Relaxed structures from a DFT study of interstitial O near the interface of amorphous HfO2 on amorphous Al2O3

They can include metastable forms and reference structures, such as a clean host or a free molecule. Learned potentials proposed many of the starting structures, and made any amorphous part.

A periodic cell (Al52Hf40O159, charge -2), relaxed in r2SCAN:
251
Lattice="11 0 0 0 11 0 0 0 23.3476" pbc="T T T"
Al 3.306 7.177 0.014
O 0.775 4.532 0.147
Hf 0.056 6.566 0.227
Hf 4.727 2.343 0.444
Hf 1.192 9.503 0.35
O 9.699 3.094 0.518
O 3.764 5.473 0.521
O 2.434 0.17 0.552
O 7.101 7.274 0.637
Hf 8.19 1.861 0.823
Hf 4.503 10.007 0.962
O 10.034 8.228 1.135
Hf 8.056 8.966 1.091
O 1.746 7.596 1.162
O 4.42 7.851 1.319
O 8.596 10.985 1.457
O 7.502 4.979 1.554
O 1.015 1.952 1.693
O 6.298 9.848 1.81
Hf 5.352 5.869 1.854
O 4.411 1.207 2.021
O 5.081 3.802 1.957
O 10.225 5.68 2.017
Hf 0.097 3.791 2.14
O 0.888 9.79 2.366
O 7.055 1.771 2.596
O 3.451 9.957 2.661
Hf 2.382 0.755 2.786
O 1.662 4.403 3.055
Hf 2.869 8.022 3.086
Hf 10.646 8.258 3.13
O 8.415 9.015 3.163
Hf 8.408 5.244 3.297
O 3.882 6.301 3.307
Hf 7.346 10.889 3.392
O 9.55 3.468 3.483
O 6.605 6.464 3.469
Hf 5.273 2.662 3.65
O 1.176 7.131 3.699
O 3.466 1.876 4.148
O 9.364 6.915 4.182
O 7.099 3.958 4.307
O 8.97 0.551 4.431
O 1.26 0.833 4.438
O 4.502 4.26 4.624
Hf 2.576 5.178 4.629
Hf 7.409 7.916 4.737
O 6.41 9.749 4.797
O 10.733 9.112 4.937
Hf 8.398 2.499 4.995
O 3.138 8.515 4.976
O 6.454 1.523 5.062
Hf 10.758 0.055 5.437
O 1.901 3.504 5.583
Hf 5.635 5.54 5.753
O 7.657 6.048 5.838
O 4.147 0.184 5.926
O 5.701 7.586 5.858
O 10.245 2.055 6.143
O 9.977 5.013 6.088
O 1.235 6.023 6.055
Hf 10.421 7.113 6.076
Hf 2.632 1.604 6.171
O 8.578 8.519 6.232
Hf 4.514 9.211 6.17
O 3.736 5.946 6.447
O 1.343 10.97 6.818
O 8.054 3.137 6.853
Hf 5.618 1.152 7.027
O 4.295 2.737 6.964
Hf 0.598 4.095 7.004
O 0.807 8.173 7.295
O 9.838 10.587 7.338
O 7.713 0.784 7.419
Hf 8.361 5.042 7.489
Hf 7.862 9.793 7.528
O 6.179 4.898 7.58
Hf 2.431 6.962 7.675
O 5.843 10.104 7.653
O 1.493 2.383 7.817
O 9.58 6.816 7.867
O 3.601 8.669 7.935
Hf 9.399 1.782 8.007
Hf 0.533 9.883 8.325
O 3.624 0.667 8.396
O 10.034 3.766 8.423
O 1.609 5.184 8.362
O 5.937 2.132 8.774
Hf 4.892 3.849 8.796
O 8.278 9.144 9.315
O 10.77 0.78 9.372
O 4.166 5.766 9.448
O 8.286 5.46 9.516
Hf 2.178 1.548 9.574
Hf 4.18 10.141 9.681
O 1.925 10.255 9.737
O 8.49 2.353 9.811
O 3.153 3.36 9.802
O 2.013 7.188 9.83
Hf 9.302 7.29 9.852
O 10.835 8.671 9.907
O 5.691 8.516 10.114
Hf 2.197 5.154 10.299
O 5.968 10.995 10.362
Hf 6.739 1.843 10.597
O 5.888 3.748 10.641
O 0.684 3.887 10.628
Hf 9.487 4.127 10.585
Hf 4.583 7.051 10.927
O 3.593 0.82 10.954
O 10.375 6.074 11.065
Hf 7.193 9.526 11.08
O 3.486 8.838 11.224
Hf 1.438 8.712 11.266
Hf 10.28 0.626 11.35
O 1.252 1.44 11.521
O 8.222 7.759 11.482
O 8.253 0.295 11.599
O 10.027 2.557 11.931
O 3.117 5.987 11.996
O 8.194 4.441 12.103
O 6.037 6.279 12.075
Al 0.731 3.114 12.224
O 0.027 9.994 12.207
Al 6.271 4.331 12.346
Al 2.815 1.13 12.56
O 6.828 2.227 12.598
Al 10.695 6.256 12.817
O 1.079 7.395 12.844
Al 7.375 7.166 12.995
O 6.775 9.06 12.996
O 0.425 4.679 13.172
O 2.083 2.819 13.343
O 4.846 3.508 13.256
O 2.145 10.558 13.327
Al 8.25 1.426 13.405
O 4.347 0.66 13.473
O 9.059 6.375 13.63
Al 2.775 6.652 13.65
O 9.922 0.732 13.668
Al 5.529 1.897 13.89
Al 8.459 4.591 14.04
O 3.563 8.266 14
Al 0.424 10.672 13.979
O 6.749 4.733 14.093
Al 3.671 10.113 14.24
O 8.823 2.87 14.341
O 7.021 0.57 14.404
O 4.349 5.933 14.461
Al 6.837 9.827 14.614
Al 1.518 4.085 14.665
Al 5.186 4.408 14.847
O 6.746 7.31 14.759
Al 10.32 2.132 15.045
O 1.934 5.85 15.045
Al 4.914 7.546 15.017
O 0.873 1.174 15.068
O 5.221 9.537 15.319
O 10.834 9.627 15.259
O 5.275 2.646 15.534
O 10.936 3.784 15.52
O 8.213 9.226 15.585
O 3.252 10.965 15.761
O 8.533 5.192 15.901
Al 8.218 7.333 15.865
Al 2.306 1.43 16.022
O 2.525 3.265 15.953
O 9.621 1.193 16.347
O 9.985 7.108 16.266
Al 9.299 10.405 16.395
Al 10.303 5.204 16.534
Al 0.065 8.462 16.549
O 4.237 7.342 16.669
Al 2.378 6.312 16.782
O 5.772 4.893 16.859
Al 4.389 10.34 17.011
Al 5.562 2.344 17.236
O 1.651 7.963 17.151
Al 7.493 4.714 17.263
O 7.284 2.881 17.436
O 0.83 5.562 17.369
O 7.334 7.207 17.451
Al 8.526 1.661 17.602
O 8.005 10.991 17.639
O 5.411 0.666 17.662
O 2.565 1.607 17.741
O 10.339 9.701 17.672
Al 2.61 3.44 17.761
Al 5.585 7.6 17.778
O 3.222 5.207 17.936
O 5.464 9.295 18.018
O 9.803 4.409 18.073
O 2.954 10.122 18.166
Al 4.928 4.982 18.443
O 4.435 3.167 18.459
Al 2.146 8.699 18.676
Al 6.717 10.381 18.651
O 1.295 3.552 18.987
Al 0.279 5.011 19.024
O 7.684 5.178 18.997
Al 2.723 0.546 19.232
O 9.184 2.064 19.155
O 5.335 6.593 19.171
Al 7.979 7.065 19.237
Al 10.715 10.408 19.25
O 0.884 0.675 19.526
O 7.533 8.952 19.478
Al 8.885 3.895 19.562
O 9.669 7.094 19.569
O 0.738 9.045 19.699
O 3.087 7.94 19.927
O 1.102 6.296 19.978
O 6.724 0.474 20.157
Al 1.044 2.319 20.224
O 2.79 1.979 20.341
O 5.396 4.461 20.273
Al 4.004 3.228 20.378
O 9.485 10.801 20.421
Al 8.297 1.315 20.544
Al 0.014 7.625 20.464
O 3.822 10.653 20.518
O 10.336 4.233 20.58
Al 2.699 6.335 20.76
O 7.882 3.101 20.851
Al 5.734 6.126 20.973
O 7.257 7.036 20.995
O 3.009 4.557 21.114
Al 3.998 8.908 21.142
Al 7.24 8.784 21.19
Al 5.296 0.349 21.282
O 5.092 2.288 21.442
Al 6.419 3.529 21.632
O 5.659 9.409 21.625
O 4.33 6.995 21.714
O 0.517 2.413 21.934
O 0.106 8.141 22.186
Al 9.55 10.652 22.164
O 8.508 1.056 22.321
Al 10.401 3.874 22.358
O 6.399 5.136 22.407
O 1.949 6.366 22.411
O 8.386 9.337 22.438
O 9.45 5.565 22.724
O 3.109 8.985 22.773
Al 2.525 4.587 22.887
O 0.084 10.977 22.929
O 5.169 0.444 23.059
O 2.85 2.829 23.245
Al 1.378 1.563 23.305
O 6.66 2.763 23.296
Al 7.779 5.771 23.313

A periodic cell (Al52Hf40O159, charge -2), relaxed in r2SCAN:
251
Lattice="11 0 0 0 11 0 0 0 23.3476" pbc="T T T"
O 0.768 4.496 0.14
Hf 0.059 6.531 0.233
Hf 1.188 9.463 0.342
Hf 4.707 2.304 0.446
O 2.416 0.135 0.541
O 9.683 3.067 0.5
O 3.764 5.432 0.502
O 7.13 7.235 0.626
Hf 8.171 1.841 0.802
Hf 4.498 9.972 0.943
O 1.76 7.56 1.141
O 10.066 8.224 1.142
Hf 8.064 8.924 1.059
O 4.42 7.816 1.303
O 8.598 10.975 1.456
O 7.49 4.945 1.57
O 0.991 1.926 1.677
O 6.312 9.817 1.744
Hf 5.332 5.829 1.865
O 4.384 1.187 2.028
O 5.061 3.774 1.955
O 10.204 5.649 2.015
Hf 0.062 3.76 2.16
O 0.923 9.76 2.372
O 7.028 1.748 2.595
O 3.466 9.943 2.648
Hf 2.33 0.721 2.787
O 1.625 4.383 3.066
Hf 2.859 8.015 3.06
O 8.416 9.001 3.146
Hf 10.634 8.255 3.164
Hf 8.395 5.245 3.326
O 3.862 6.294 3.311
Hf 7.362 10.876 3.332
O 9.525 3.473 3.539
O 6.585 6.461 3.456
Hf 5.223 2.646 3.668
O 1.176 7.112 3.697
O 3.389 1.892 4.135
O 9.383 6.923 4.211
O 7.055 3.973 4.31
O 1.178 0.861 4.425
O 8.896 0.552 4.485
O 4.45 4.253 4.616
Hf 2.519 5.201 4.637
Hf 7.395 7.924 4.724
O 6.3 9.756 4.673
O 3.131 8.562 4.941
O 10.741 9.129 4.965
Hf 8.323 2.508 5.068
O 6.368 1.603 5.151
Hf 10.7 0.097 5.504
O 1.775 3.567 5.626
Hf 5.639 5.558 5.693
O 7.658 6.057 5.788
O 5.66 7.598 5.808
O 4.081 0.301 6.011
Hf 4.564 9.329 6.006
O 1.267 6.106 6.109
Hf 2.541 1.69 6.153
O 10.136 2.049 6.248
O 10.001 5.118 6.231
Hf 10.47 7.216 6.155
O 8.499 8.61 6.199
O 3.722 5.906 6.449
O 1.321 0.082 6.843
O 7.988 3.244 6.883
O 4.174 2.878 7.01
Hf 0.58 4.182 7.146
Hf 5.538 1.309 7.162
O 9.82 10.567 7.345
O 0.842 8.249 7.409
O 7.625 0.86 7.509
Hf 8.323 5.137 7.549
O 6.164 5.064 7.577
Hf 7.861 9.859 7.56
O 5.809 10.154 7.612
Hf 2.539 6.992 7.709
O 3.628 8.767 7.836
O 1.521 2.456 7.931
O 9.476 6.972 7.88
Hf 9.253 1.866 8.144
Hf 0.564 10.009 8.424
O 3.841 0.822 8.544
O 9.963 3.791 8.474
O 1.371 5.467 8.508
Hf 4.725 4.156 8.74
O 5.909 2.512 8.779
O 4.075 6.104 9.165
O 8.341 9.26 9.333
O 10.551 0.765 9.388
Hf 4.276 10.04 9.406
O 8.333 5.517 9.604
Hf 2.386 1.779 9.694
O 2.07 10.475 9.734
O 2.97 3.773 9.778
Hf 9.419 7.405 9.862
O 5.733 8.507 9.941
O 8.26 2.495 9.984
O 10.94 8.81 10
O 2.22 7.395 10.102
O 5.933 0.066 10.303
Hf 1.811 5.399 10.487
O 0.511 3.84 10.599
Hf 9.42 4.089 10.622
Hf 6.177 2.105 10.726
O 5.543 4.084 10.827
Hf 4.45 7.242 10.799
O 10.627 6.168 10.925
O 4.004 1.748 11.048
Hf 7.188 9.611 11.032
O 3.66 9.106 11.21
Hf 10.31 0.618 11.368
O 1.304 1.498 11.432
O 8.19 7.771 11.369
Hf 1.564 8.937 11.505
O 8.36 0.148 11.722
O 3.326 5.739 11.993
O 10.004 2.495 12.06
O 5.883 6.515 12.103
Al 0.698 3.097 12.206
O 10.985 10.002 12.258
O 9.016 4.852 12.499
O 6.824 2.033 12.629
Al 5.236 4.833 12.555
Al 3.456 2.02 12.703
O 1.129 7.309 12.74
Al 10.444 6.171 12.768
Al 7.37 7.294 12.918
O 6.78 9.085 12.942
O 0.617 4.793 13.08
O 2.072 2.931 13.327
O 4.637 3.218 13.338
O 2.079 10.047 13.333
Al 8.254 1.192 13.357
O 4.309 0.64 13.503
Al 2.637 6.57 13.524
O 9.914 0.612 13.777
O 9.039 6.993 13.751
O 3.636 8.041 13.843
O 6.619 4.54 13.86
Al 5.708 1.647 14.022
Al 8.313 4.293 14.047
Al 0.458 10.564 13.998
Al 3.645 10.012 14.157
O 4.461 5.629 14.29
O 8.691 2.636 14.42
O 7.02 0.407 14.463
Al 1.534 4.101 14.645
Al 6.816 9.653 14.634
O 6.694 7.288 14.698
O 0.948 1.124 14.94
Al 4.903 7.324 14.868
Al 10.316 2.002 14.992
O 2.036 5.817 15.047
Al 5.306 4.242 15.062
O 5.147 9.462 15.235
O 10.848 9.57 15.325
O 10.915 3.721 15.369
Al 8.383 7.248 15.546
O 5.409 2.503 15.592
O 8.223 9.145 15.604
O 8.536 5.097 15.708
O 3.229 10.875 15.713
O 2.538 3.209 15.921
Al 2.32 1.356 15.981
O 10.063 6.976 16.247
O 9.784 1.13 16.423
Al 10.333 5.124 16.433
Al 9.337 10.337 16.386
O 4.276 7.141 16.536
Al 0.077 8.367 16.578
O 5.828 4.805 16.808
Al 2.423 6.236 16.783
Al 4.399 10.229 16.925
O 1.673 7.862 17.177
Al 5.663 2.231 17.317
Al 7.607 4.83 17.268
O 0.865 5.41 17.309
O 7.438 6.951 17.322
O 7.354 2.868 17.487
Al 8.615 1.643 17.592
Al 5.675 7.454 17.609
O 8.027 10.988 17.597
O 5.419 0.545 17.662
O 2.571 1.542 17.703
Al 2.59 3.372 17.739
O 10.312 9.58 17.703
O 5.545 9.158 17.836
O 3.253 5.115 17.943
O 9.703 4.412 17.973
O 2.998 10.038 18.135
O 4.487 3.083 18.442
Al 4.969 4.897 18.432
Al 6.721 10.313 18.557
Al 2.167 8.638 18.677
O 1.234 3.472 18.943
Al 0.245 4.963 18.984
O 7.658 5.133 19.058
O 5.391 6.538 19.073
Al 2.743 0.478 19.19
O 9.25 2.023 19.169
Al 8.003 7.013 19.197
Al 10.722 10.326 19.246
O 7.549 8.888 19.389
O 0.903 0.588 19.498
Al 8.847 3.834 19.541
O 9.699 7.023 19.526
O 0.765 8.98 19.708
O 1.117 6.23 19.932
O 3.114 7.871 19.91
O 6.736 0.393 20.115
Al 1.031 2.237 20.185
O 2.786 1.931 20.287
O 5.364 4.433 20.261
Al 3.995 3.177 20.364
O 9.49 10.742 20.41
Al 8.297 1.254 20.514
O 10.295 4.224 20.538
Al 0.029 7.552 20.45
O 3.829 10.6 20.487
Al 2.708 6.27 20.737
O 7.843 3.02 20.807
Al 5.77 6.098 20.925
O 7.273 7.029 20.954
O 2.989 4.493 21.102
Al 7.259 8.773 21.12
Al 4.014 8.854 21.122
Al 5.303 0.3 21.252
O 5.094 2.236 21.405
Al 6.407 3.486 21.611
O 5.674 9.373 21.582
O 4.355 6.942 21.687
O 0.503 2.38 21.898
O 0.096 8.081 22.173
Al 9.549 10.621 22.153
O 8.5 1.021 22.304
Al 10.397 3.853 22.329
O 6.445 5.102 22.357
O 1.955 6.327 22.386
O 8.384 9.306 22.411
O 9.456 5.529 22.718
O 3.116 8.945 22.749
Al 2.515 4.546 22.875
O 0.079 10.941 22.92
O 5.145 0.41 23.034
O 2.836 2.785 23.228
Al 1.359 1.53 23.29
O 6.635 2.735 23.283
Al 7.788 5.717 23.324
Al 3.316 7.136 23.337

A periodic cell (Al52Hf40O159, charge -2), relaxed in r2SCAN:
251
Lattice="11 0 0 0 11 0 0 0 23.3476" pbc="T T T"
Al 7.779 5.733 0.001
Al 3.301 7.169 0.016
O 0.762 4.518 0.164
Hf 0.04 6.553 0.257
Hf 1.182 9.502 0.334
Hf 4.705 2.308 0.443
O 2.417 0.165 0.532
O 9.671 3.078 0.526
O 3.755 5.458 0.514
O 7.086 7.239 0.651
Hf 8.162 1.842 0.803
Hf 4.481 10.005 0.975
O 9.998 8.196 1.138
Hf 8.027 8.942 1.072
O 1.738 7.604 1.153
O 4.405 7.835 1.327
O 8.583 10.972 1.441
O 7.48 4.941 1.579
O 0.994 1.942 1.685
O 6.286 9.836 1.784
Hf 5.337 5.829 1.855
O 4.39 1.154 2.009
O 5.052 3.763 1.953
O 10.182 5.623 2.012
Hf 0.067 3.766 2.174
O 0.835 9.837 2.33
O 7.02 1.747 2.562
O 3.404 9.929 2.663
Hf 2.338 0.735 2.787
O 1.626 4.394 3.081
Hf 2.849 7.98 3.068
Hf 10.609 8.326 3.136
O 8.399 9.02 3.15
Hf 8.397 5.225 3.336
O 3.855 6.26 3.3
Hf 7.342 10.891 3.374
O 9.534 3.455 3.54
O 6.572 6.428 3.462
Hf 5.258 2.627 3.656
O 1.121 7.169 3.656
O 3.439 1.862 4.133
O 9.371 6.924 4.164
O 7.061 3.915 4.311
O 8.951 0.538 4.447
O 1.233 0.836 4.441
O 4.484 4.223 4.621
Hf 2.577 5.142 4.653
Hf 7.404 7.892 4.698
O 6.308 9.704 4.684
Hf 8.368 2.475 5.045
O 3.132 8.462 4.964
O 10.727 9.13 4.954
O 6.436 1.479 5.059
Hf 10.744 0.072 5.489
O 1.853 3.496 5.616
Hf 5.654 5.514 5.706
O 7.695 5.995 5.745
O 5.71 7.542 5.825
O 4.106 0.191 5.96
O 1.272 6.072 6.025
Hf 4.58 9.234 6.003
Hf 10.47 7.156 6.076
Hf 2.607 1.625 6.172
O 10.217 2.04 6.213
O 10.031 5.044 6.159
O 8.526 8.53 6.184
O 3.75 5.887 6.457
O 1.358 0.008 6.847
O 8.037 3.177 6.869
O 4.271 2.726 6.96
Hf 5.582 1.153 7.094
Hf 0.606 4.074 7.092
O 0.83 8.23 7.314
O 9.855 10.509 7.308
O 7.696 0.775 7.413
Hf 8.386 5.088 7.49
Hf 7.903 9.784 7.532
O 6.218 4.98 7.558
Hf 2.45 6.995 7.633
O 5.864 10.035 7.597
O 9.563 6.905 7.846
O 3.667 8.672 7.822
O 1.568 2.375 7.93
Hf 9.32 1.807 8.089
O 1.49 5.324 8.376
Hf 0.567 9.954 8.403
O 3.856 0.631 8.517
O 10.019 3.757 8.466
O 5.98 2.244 8.735
Hf 4.939 3.979 8.793
O 8.35 9.2 9.331
O 10.56 0.657 9.351
O 4.202 5.878 9.431
Hf 4.271 9.861 9.428
O 8.328 5.521 9.51
Hf 2.486 1.64 9.707
O 3.129 3.605 9.684
O 2.131 7.319 9.824
Hf 9.394 7.364 9.849
O 2.071 10.364 9.784
O 8.408 2.394 9.88
O 5.784 8.402 10.016
O 10.943 8.71 9.966
Hf 2.169 5.307 10.288
O 5.894 10.906 10.295
Hf 6.546 1.813 10.623
O 5.921 3.859 10.596
Hf 9.449 4.181 10.613
O 0.638 4.08 10.677
O 4.009 1.647 11.05
Hf 4.629 7.057 10.973
Hf 7.217 9.55 11.033
O 10.34 6.151 11.128
O 3.635 8.902 11.234
Hf 10.259 0.729 11.321
O 1.212 1.568 11.347
O 8.239 7.781 11.438
Hf 1.542 8.898 11.421
O 8.191 0.323 11.592
O 10.009 2.633 11.975
O 3.115 6.035 12.021
Al 0.734 3.169 12.179
O 8.222 4.58 12.187
O 6.044 6.275 12.152
O 10.952 10.072 12.152
Al 6.339 4.253 12.326
O 6.88 2.36 12.517
Al 3.669 2.226 12.667
Al 10.649 6.31 12.864
Al 7.397 7.193 12.924
O 1.079 7.407 12.873
O 6.796 9.027 12.946
O 4.721 3.559 13.046
Al 8.227 1.498 13.319
O 2.158 3.098 13.257
O 0.301 4.711 13.254
O 2.036 10.044 13.276
O 4.23 0.746 13.551
Al 2.699 6.67 13.65
O 9.887 0.757 13.655
O 8.984 6.504 13.734
Al 0.421 10.651 13.896
O 6.669 4.637 14.131
Al 8.401 4.582 14.071
O 3.746 8.164 14.074
Al 3.55 10.067 14.164
O 7.209 0.431 14.375
O 8.789 2.873 14.379
O 4.226 5.671 14.528
Al 6.926 9.619 14.6
Al 5.549 0.943 14.687
Al 5.095 4.144 14.683
Al 1.464 4.152 14.671
O 6.689 7.401 14.771
O 0.927 1.223 14.854
Al 10.308 2.107 14.98
Al 4.928 7.171 15.008
O 1.855 5.915 15.075
O 5.296 10.109 15.226
O 10.831 9.665 15.257
O 5.266 2.489 15.521
O 10.936 3.741 15.566
O 8.278 9.13 15.615
O 3.116 10.9 15.739
Al 8.29 7.234 15.797
O 2.528 3.27 15.92
O 8.508 5.203 15.897
Al 2.243 1.425 15.979
O 10.048 7.064 16.248
O 9.744 1.174 16.362
Al 9.348 10.39 16.353
Al 10.302 5.172 16.538
Al 0.083 8.457 16.523
O 4.358 7.303 16.654
Al 2.311 6.287 16.807
O 5.765 4.632 17.003
Al 4.341 10.44 17.01
O 1.673 7.958 17.151
Al 5.595 2.537 17.293
Al 7.524 4.726 17.328
O 0.802 5.531 17.406
O 7.361 7.088 17.415
O 7.38 2.867 17.455
O 8.026 0.005 17.577
O 5.389 0.787 17.588
Al 8.623 1.657 17.595
O 2.483 1.59 17.707
O 10.344 9.666 17.665
Al 2.567 3.427 17.76
Al 5.657 7.64 17.776
O 3.195 5.217 17.935
O 5.498 9.356 17.866
O 9.746 4.406 18.072
O 2.958 10.127 18.179
O 4.331 3.159 18.525
Al 4.876 4.999 18.503
Al 6.74 10.399 18.59
Al 2.147 8.699 18.683
O 1.247 3.537 18.986
Al 0.237 5.003 19.056
O 7.678 5.165 19.074
Al 2.672 0.549 19.238
O 9.237 2.03 19.181
O 5.358 6.62 19.161
Al 7.982 7.024 19.245
Al 10.693 10.372 19.245
O 7.483 8.918 19.402
O 0.841 0.654 19.526
Al 8.861 3.857 19.58
O 9.671 7.09 19.564
O 0.738 9.03 19.706
O 3.083 7.923 19.923
O 1.086 6.282 19.994
O 6.709 0.449 20.112
Al 0.979 2.304 20.223
O 5.344 4.479 20.287
O 2.726 1.963 20.356
Al 3.944 3.211 20.392
O 9.443 10.737 20.405
Al 8.28 1.282 20.527
Al 0.007 7.615 20.479
O 3.791 10.648 20.511
O 10.304 4.221 20.591
O 7.821 3.048 20.807
Al 2.681 6.324 20.777
Al 5.744 6.135 20.983
O 7.259 7.053 20.99
O 2.965 4.543 21.121
Al 7.232 8.798 21.139
Al 3.983 8.902 21.141
Al 5.276 0.334 21.258
O 5.064 2.268 21.414
Al 6.386 3.516 21.618
O 5.65 9.406 21.567
O 4.322 6.982 21.714
O 0.482 2.408 21.94
O 0.089 8.13 22.196
Al 9.532 10.628 22.155
O 8.496 1.039 22.298
Al 10.389 3.871 22.381
O 6.423 5.124 22.39
O 1.935 6.36 22.424
O 8.354 9.325 22.422
O 9.442 5.55 22.73
O 3.11 8.978 22.769
Al 2.504 4.576 22.899
O 0.069 10.963 22.899
O 5.153 0.418 23.037
O 2.835 2.815 23.24
Al 1.362 1.558 23.298
O 6.63 2.745 23.273
